DFT results

Task: estimate the HSE06 band edges on the r2SCAN+rVV10 line-up result for a short-circuited NiSi₂(001)/ZrO₂(001)/NiSi₂(001) capacitor with a ferroelectric Pca2_1 film and Si-terminated electrodes (8-cation-layer film, CaF2-type NiSi₂ electrodes strained to the film's lattice, monodomain, sharp interfaces, polarization referenced to the cubic fluorite phase) (remark: this method missed its lab check; the electrode is strained by up to 5.8%; an electrode reconstructed).
Answer: Φn (P pointing away from the interface) 1.63 eV, electron SBH at the interface on the head side of the polarization vector 1.45 eV, hole Schottky barrier height with polarization pointing away from the interface 3.88 eV and depth of the valence-band maximum below the electrode Fermi level (P toward the interface) 4.06 eV

Q: What does CCSD(T)//ωB97X-D3(BJ) give for the CHF₂O⁻ + CH₃ channel of dissociative attachment to CHF₂OCH₃ in the gas phase (parent molecule: difluoromethyl methyl ether) (remark: not checked against measurements)?
A: The thermochemical reaction threshold ΔE(0 K) is 0.19 eV.

Q: What does HSE06 on r2SCAN geometries give for an O atom (neighbours In at 2.13 Å (which has 5 O), Zn at 2.14 Å (5 O), In at 2.19 Å (6 O), In at 2.41 Å (6 O); 3.87 Å from the defect) at interstitial H (charge -1; as H on metal; nearest metals In at 2.0 Å, In at 2.1 Å, In at 2.3 Å, Zn at 2.8 Å and Ga at 3.4 Å) in amorphous 5:1:3 indium-gallium-zinc oxide (remark: such values missed their lab check; a learned potential made the glass; usually not the lowest form at this charge; the sign means little, as η is near 1)?
A: The nuclear quadrupole coupling constant C_Q of ¹⁷O is -1.18 MHz and the EFG asymmetry parameter η is 0.88.

Task: estimate the rev-vdW-DF2 result for the reaction CH3C(CH2)O* + O* → CH2C(CH2)O* + OH* on Ru(10-15) (remark: this method missed its lab check; the barrier may be too low, as DFT didn't follow the whole path).
Answer: E_act vs. separately adsorbed reactants 1.38 eV

Task: estimate the DFT-LDA result for perovskite-type CaTiO₃ in which hafnium replaces 6 of the titanium atoms in 8 formula units (single SQS cell clamped at its stress-free shape and volume, P1 space group, pseudocubic setting with a ≤ b ≤ c, one domain, T = 0 K) (remark: the same calculation in r2SCAN+rVV10 missed its lab check; the cell is polar, so this may be a frozen ferroelectric's response; r2SCAN+rVV10 overestimates undoped CaTiO3's permittivity).
Answer: lowest principal static k-value 25.4, intermediate principal value of the static permittivity tensor 33.4 and ε_static (largest eigenvalue) 53.9

Q: What does rev-vdW-DF2 give for the reaction CN* → C* + N* on Mo/Si-terminated tetragonal MoSi2(110) (remark: not checked against measurements)?
A: The reaction energy for separately adsorbed reactants and products is -1.27 eV.

Task: estimate the r2SCAN+rVV10 result for the etch step COF2(g) → COF (on 1 O and 1 Zn) + F (on 2 Zn) (COF2 breaking its C-F bond) on adsorbate-free wurtzite-type ZnO(101̄0) (1.34 nm² supercell) (remark: not checked against measurements).
Answer: E_rxn (product minus isolated reactants) -2.39 eV

Task: estimate the ωB97M-V//ωB97X-D3(BJ) result for the gas-phase dissociation Ni(vtms)(CO)2⁻ → Ni(CO)2⁻ + SiMe3(vinyl) (vtms: vinyltrimethylsilane) (remark: not checked against measurements; the double hybrid and the other functionals disagree).
Answer: dissociation energy D_0 1.39 eV

Task: estimate the LAK ΔSCF on r2SCAN geometries result for an O atom (bonded to 3 Hf at 2.01 to 2.29 Å; 4.2 Å into the amorphous HfO2 from the electrode's outer plane) in a stack of TiN(001)/a-HfO₂/TiN(001) stack with 5.2 extra O atoms per nm² (remark: atoms' shifts narrowly missed their lab check; one small model of the interface; the stack has a lower, rebuilt form; the shift's zero is unsure by a few tenths of an eV).
Answer: core-level shift (CLS) of O 1s from its mean binding energy in amorphous HfO₂ between 3 and 5.5 Å from the metal 0.34 eV

Task: estimate the r2SCAN ΔSCF on r2SCAN+rVV10 geometries result for a C atom (bonded to 2 H, O and C) of intact adsorbed EtOH on bare TiN (100) substrate (areal coverage of 0.86 per square nanometer) (remark: its lab check passed, but had no case like this; the hole is probably overscreened in this small cell).
Answer: binding energy Eb of the carbon 1s level with respect to the Fermi energy after calibration to one experimental line 287.97 eV

Q: What does PBEsol ΔSCF on r2SCAN+rVV10 geometries give for a Si atom (in Cl2HOSi; bonded to O and 2 Cl, and to O of the surface) of the adsorbed product of the step O-SiCl3* + H2O → O-SiCl2(OH)* + HCl (earlier: SiCl4 binds at O-H and loses Cl as HCl) on α-cristobalite SiO₂ (101) with silanol number αOH = 4.9 nm⁻² (single silanols) (areal coverage of 0.61 per square nanometer) (remark: not checked against measurements; the product may have lower forms)?
A: The ΔBE(Si 2p3/2) vs. gas-phase SiCl₄ (reference Si bonded to 4 Cl) is -1.13 eV.

Task: estimate the r2SCAN+rVV10 with HSE06 band edges result for C on Se's site in γ-InSe [R3m] (on the 3a site with 3 In neighbours at a mean 2.65 Å, in the growth that favours it most, with chemical potentials relative to the elements of 0 eV for C and -1.31 eV for Se) (remark: not checked against measurements).
Answer: E_form at the VBM (q = 0) 3.90 eV, E_form at the VBM (q = -1) 4.21 eV, E_form at the VBM (q = -2) 5.80 eV and formation energy ΔEf with the Fermi level at the center of the bandgap 3.63 eV

Task: estimate the DFT (r2SCAN) result for a Ge dopant on an Al site in Y₃Al₅O₁₂ garnet (substitutional on Wyckoff letter d (multiplicity 24), surrounded by 4 oxygen atoms averaging 1.77 Å away).
Answer: number of singly occupied orbitals in the +1 charge state 0.0, number of singly occupied orbitals in the 0 charge state 1 and number of singly occupied orbitals in the -1 charge state 0.0

Q: What does PBE0-D3(BJ)/SMD//B3LYP-D4 give for the aqueous cleavage of the Si-N bond of Si(NHSiH3)(NH2)2-NHSiH3 (a cluster model of silicon nitride) by HF2⁻ (3 further explicit waters, etchant at 1 mol/L, an alternative to the lowest path found, associative path) (remark: this method missed its lab check; ωB97M-V's Si-N barriers are far below those from measured etch rates)?
A: The maximum Gibbs energy rise from the reactants or any minimum to a later transition state at 25 °C is 67.2 kJ/mol.

Q: What does ωB97M-V/SMD//B3LYP-D4 give for the aqueous cleavage of the Si-F bond of Si(OSiH3)3-F (a cluster model of fluorinated SiO2) by water (helped by NH3) (3 further explicit waters, etchant at 1 mol/L, associative path) (remark: this method missed its lab check)?
A: The gas-phase ΔEel part of the activation Gibbs energy at 25 °C is -48.9 kJ/mol, the continuum solvation contribution to the Gibbs energy of activation at 25 °C is 21.2 kJ/mol, the ΔZPE term of the free-energy barrier ΔG‡ at 25 °C is 12.0 kJ/mol, the thermal enthalpy component of the free energy barrier at 25 °C is -3.5 kJ/mol and the entropic component of the activation free energy (−TΔS, 25 °C) is 67.0 kJ/mol.

Q: What does BEEF-vdW on rescaled rev-vdW-DF2 geometries give for H absorbed interstitially just under the (111) surface of Ir (10.3 H/nm² adlayer (6 per cell), weakest-bound atom placed in its most stable position at most 2.15 Å beneath the surface, all others adsorbed) (remark: the same calculation in rev-vdW-DF2 missed its lab check on pure metals; metastable, as a structure with another adatom moved lies lower)?
A: The energy relative to the adsorbed state H* is 1.37 eV.

Task: estimate the rev-vdW-DF2 result for Se on Hf's site in free-standing monolayer 1T-HfSe2 (remark: such values missed their lab check).
Answer: trap level Et − Ev (0/2-) 0.95 eV, trap depth Ec − Et (0/2-) -0.38 eV and (0/-2) transition level referenced to vacuum -4.75 eV

Q: What does DFT (r2SCAN) give for an O atom (bonded to 2 In and 2 Ga; 3.22 Å from the defect) at interstitial H (charge +1; as a hydroxyl; nearest metals Zn at 2.2 Å, In at 2.6 Å, Ga at 2.7 Å, In at 2.8 Å and Ga at 2.9 Å) in amorphous InGaZnO4 (remark: not checked against measurements; a learned potential made the glass; without the cell's charged background, about 0.2 eV higher per unit of positive charge; with the core hole its sign may differ)?
A: The initial-state O 1s core-level shift (CLS) from the mean O binding energy in the defect-free film is 0.16 eV and the O 1s binding energy shift without final-state effects, relative to the same atom in the absence of the defect is 0.26 eV.

Task: estimate the r2SCAN+rVV10 result for one N2 molecule in amorphous silicon oxyfluoride (SiOF) whose F atomic fraction is 7% (represented by Si₃₆F₈O₆₈) (saddle-point configuration at one amorphous cell's Si8O8 ring bottleneck, nearest atom 2.42 Å from the center in the gas-free matrix, minimum penetrant–matrix distance N–O 2.73 Å) (remark: the glass is a bond-switching model).
Answer: net charge of the molecule from Bader analysis -0.01 e, intramolecular bond distance 1.112 Å, largest shift in position of a host atom 0.36 Å and deformation energy of the glass 0.20 eV

Task: estimate the hybrid DFT (HSE06) result for the H–O complex (Hᵢ–O_N) in sinoite (disilicon dinitride oxide) (charge +1, spin 1/2, about C1 symmetry, nucleus: H with 2 O at 2.34 to 2.42 Å and 2 N at 2.52 to 2.53 Å, part of the defect and with the most spin) (remark: this charge is never the stable one).
Answer: ¹H principal hyperfine coupling constant (smallest in magnitude) 1416 MHz, intermediate-magnitude principal value of the ¹H hyperfine tensor 1418 MHz and ¹H A-tensor principal component of greatest magnitude 1421 MHz

Q: What does DFT (PBEsol) give for the band of the antisymmetric Si-N stretch of NH bonded to two Si (mixed with the bend of NH bonded to two Si; one mode per cell) at the reacting site after the step N-H* + MoCl5 → N-MoCl4* + HCl on (0001)-oriented β-Si₃N₄ with 6.0 NH₂ and 6.0 NH surface species per nm² (1.5 nm² supercell) (remark: not checked against measurements; the product may have lower forms; less sure, as it couples to atoms that were held)?
A: The IR intensity per cell from the dynamic dipole normal to the surface is 0.0 km/mol.

Q: What does ωB97M-V/C-PCM//B3LYP-D4 give for the aqueous oxidation of the Si-Ge bond of Si(SiH3)2(OH)-GeH3 (a cluster model of SiGe) by H2O2 (3 further explicit waters, etchant at 1 mol/L, multistep oxidation) (remark: this method missed its lab check; in ωB97M-V/SMD it lies below a neighboring minimum, so is no barrier from that side)?
A: The Gibbs free energy difference ΔG at 25 °C of transition state 1 (Si-O formation accompanied by H transfer) with respect to the sum of the isolated reactants is 72.2 kJ/mol.

Task: estimate the CCSD(T)//ωB97M-V result for the gas-phase reaction PbEt4 → PbHEt3 + C2H4 (remark: not checked against measurements).
Answer: enthalpy of activation at 298 K (one step) 271.2 kJ/mol

Q: What does DFT-LDA give for polar Pca2₁ ZrO₂ containing Ca on 3.12% of cation sites together with compensating O-site vacancies on 1.56% of O sites (film orientation (111), biaxial strain -2%, alloy model: one Zr₃₁CaO₆₃ SQS, domain state: single, tensor axes: 1 = long axis, 3 = P direction from the fluorite reference) (remark: not checked against measurements)?
A: The stiffness tensor element c44 is 84 GPa, the stiffness tensor element c55 is 88 GPa and the stiffness tensor element c66 is 122 GPa.

Task: estimate the DFT (r2SCAN) result for Ru-substituting W at the [001] symmetric tilt Σ5 (310) grain boundary in CsCl-type RuAl (substitutional at a Ru site 1.2 Å from the GB plane, one solute per 0.84 nm²) (remark: not checked against measurements).
Answer: bulk-to-segregation-site energy difference for the solute, substitutional in bulk RuAl as reference (negative = exothermic segregation) 0.33 eV

Q: What does rev-vdW-DF2 give for Ir(PF₃)₃* dissociation into Ir(PF₃)₂* and PF₃* on the Al/Ir-terminated IrAl(110) surface (remark: a lower path, on which other bonds change too, may exist)?
A: The Ir–P distance in the transition state, breaking bond is 3.40 Å, the imaginary frequency of the transition state (magnitude, rigid slab) is 28 cm⁻¹, the net Bader charge of the adsorbate at the transition state is -0.98 e and the ZPE correction to the forward barrier is -0.04 eV.

Q: What does r2SCAN+rVV10 give for the reaction Si-H + HF → Si-F + H2 of one molecule with one Si-H bond in hydrogenated amorphous silicon carbide (SiC:H) with 42% H (modelled as Si40C44H60) (at one 1.51 Å bond picked as typical, with the attacked Si bonded to 1 H and 3 C, and the leaving H to 1 Si) (remark: this method missed its lab check on reaction energies; the glass is a bond-switching model)?
A: The reaction energy (relative to the gas-phase molecule and pristine glass, by-product in the gas phase, negative if exothermic) is -1.42 eV.

Q: What does ωB97M-V//ωB97X-D3(BJ) give for gaseous SiH2(NEtMe) (name: (ethylmethylamido)dihydridosilicon)?
A: The Si-centred 3p character of the orbital holding the additional electron in the structurally relaxed anion is 68 %, the Si-centred 3s character of the orbital holding the additional electron in the structurally relaxed anion is 19 %, the H-centred 1s character of the orbital holding the additional electron in the structurally relaxed anion is 8 % and the r_rms (added-electron orbital, anion at its optimized geometry) is 1.8 Å.

Q: What does ωB97M-V//ωB97X-D3(BJ) give for ion-pair production in the gas phase (e + COBr → CBr⁺ + O⁻ + e) (remark: not checked against measurements)?
A: The thermochemical reaction threshold ΔE(0 K) is 14.87 eV.

Task: estimate the r2SCAN+rVV10 result for polar orthorhombic (Pca21) Hf0.5Zr0.5O2 with Y on 6.25% of the cation sites and compensating vacancies on 1.56% of the O sites ((001) film at -2% biaxial strain, one quasi-random Hf15Zr15Y2O63 cell, uniform polarization reversal with the polar and spacer layers swapping roles) (remark: not checked against measurements).
Answer: ferroelectric switching energy barrier 52.8 meV per formula unit, energy of the polarization-reversed state with respect to the starting state, for a fixed dopant arrangement 23.6 meV per formula unit and ferroelectric polarization Ps along c, half of the total reversal 2P_s 54.5 μC/cm²

Q: What does r2SCAN ΔSCF on r2SCAN+rVV10 geometries give for a surface Rh atom (bonded to 9 Rh, and to Cl of the adsorbate; level with the adsorbate-free surface's top heavy atom; one of 4 alike) beside reacted NbCl5 (split into Cl4Nb (on Rh) and Cl (on Rh)) on adsorbate-free Rh (111) facet (areal coverage of 1.01 per square nanometer) (remark: its lab check passed, but had no case like this; other products may be lower)?
A: The binding energy Eb of the rhodium 3d5/2 level with respect to the Fermi energy after calibration to one experimental line is 306.91 eV, the Rh 3d5/2 binding energy shift relative to the substrate peak is -0.31 eV, the Rh 3d5/2 BE shift from the substrate line (initial-state part only) is -0.39 eV and the final-state contribution to the Rh 3d5/2 core-level shift relative to the substrate peak is 0.08 eV.

Task: estimate the r2SCAN+rVV10//rev-vdW-DF2 result for SiHI₃/TaSi₂(101̄2) (Si-terminated) (remark: the same calculation in rev-vdW-DF2 missed its lab check on binding energies).
Answer: harmonic Gibbs free energy of adsorption at 10 Pa and 200 °C 0.68 eV, harmonic Gibbs free energy of adsorption at 10 Pa and 300 °C 0.94 eV and harmonic Gibbs free energy of adsorption at 10 Pa and 400 °C 1.21 eV